{"formula": "Ba3PbS4O12", "sg": "Pm", "xc": "SevenNet-l3i5 (machine-learned potential)", "energy of mixing from PbSO3 and BaSO3 in the Pnma structure [meV/atom]": -2.927}